compound  space group  case  functional  remark  effective mass of electrons [m₀]
C$_{18}$H$_{12}$N$_4$  P-1  under 1 GPa pressure  PBEsol+D3  -  0.99
Mg$_3$WN$_4$  C2/m  -  r2SCAN  -  1.26
Mg2Cu4SiGeS6Se2  Cm  at 10 GPa  PBEsol  -  0.29
ordered Mg$_{0.5}$Hg$_{0.25}$Zn$_{0.25}$Te  R3m  -  PBEsol  -  0.07
SrTiF6  Fm-3m  -  r2SCAN  doubtful  5.63
K$_2$GeBr$_4$  I4/mmm  -  r2SCAN  -  0.19
YOBr  R-3m  -  LDA  -  1.24
ZnAs$_2$Te  R3m  (0001) biaxial strain, ε$_∥$ = +1%, ε$_⊥$ = 0  r²SCAN+D3(BJ)  doubtful  0.23
Al$_7$Sb$_5$As$_2$  R3m  biaxially strained by +1% in the (0001) plane  TASK  -  0.25
δ-VPO$_5$  -  -  PBEsol  -  2.47
Al$_7$N$_2$P$_5$  I-4m2  same cell size and shape as Ga$_7$N$_2$P$_5$  PBEsol  -  0.23
CsK$_2$TlCl$_4$  P2/m  -  WC  -  0.70
WSe$_2$  P-6m2  biaxially strained by -3% in the (0001) plane  GFN1-xTB (tight binding)  doubtful: it relaxed to a cell whose proportions differ from the given one's by over 8%  0.47
ordered Hg$_{0.2}$Zn$_{0.4}$Cd$_{0.4}$S$_{0.2}$Te$_{0.8}$  P1  P1 atomic arrangement with 56% mixed pairs  WC  -  0.05
ordered AgCd$_{0.5}$Zn$_{1.5}$GaS$_4$  P1  under 6 GPa pressure  PBEsol  -  0.17
InSiTe3  -  sheet, -1.5% biaxial strain in its plane  r2SCAN  -  0.35
ordered MoSe$_{0.25}$Te$_{1.75}$  Pm  -  rev-vdW-DF2  doubtful  0.53
AgH$_4$WNO$_4$  I-4  -  rev-vdW-DF2  -  0.71
MgCs$_2$SiTeSe$_3$  Cm  -  AK13  -  1.02
C18H14O2Se2  P-1  +1.5% biaxial strain in the (010) plane, other dimensions held  r²SCAN+D3(BJ)  doubtful  1.25
SrBa2As2  P-3m1  -  PBEsol  doubtful: the gap is so narrow that the bands may be inverted  0.37
Au$_2$ZnSiSe$_4$  Pmn2$_1$  under uniaxial strain of -2% in the [001] direction  r2SCAN  doubtful  0.41
CsCl-type CsBr  Pm-3m  biaxially strained by -1.6% in the (110) plane  HSE06  -  0.31
CuGaSi$_2$O$_6$  R3  under 5 GPa pressure  GLLB-SC  -  0.40